Calculated properties

tungsten diselenide, sheet, bilayer, 180° twist, Se on top of Se by LDA (VWN) => calculated VBM–CBM gap 1.43 eV
TiMoSiGe (P3m1, trigonal), superlattice with a 1 + 1 repeat by DFT (r2SCAN) => cell volume per atom 15.5 Å3/atom
ordered AlAs0.5P0.5 (P-4m2, tetragonal) by PET-MAD-S 1.6+D3(BJ) (machine-learned potential) => cell volume per atom 21.4 Å3/atom
Sc2AlN3 (Immm, orthorhombic) by DFT-PBE => calculated VBM–CBM gap 0.50 eV